Within DFT-PBEsol, an SnS-type monolayer of SnSiTe2 (Si and Te above, Sn and Te below) (uniform polarization reversal at fixed lattice) (remark: not checked against measurements) is found to have a switching barrier Eb of 40.44 meV per 4-atom cell.
1L PbSnSSe (SnS-type, top Sn/S, bottom Pb/Se) (uniform polarization reversal at fixed lattice) was studied in r2SCAN+rVV10 (remark: not checked against measurements), where its switching barrier Eb equals 63.67 meV per 4-atom cell.
Within DFT-PBEsol, a Janus monolayer of SnS-type SiGeTe2 with the SiTe half above and the GeTe half below (uniform polarization reversal at fixed lattice) (remark: not checked against measurements) is found to have a switching barrier Eb of 13.92 meV per 4-atom cell.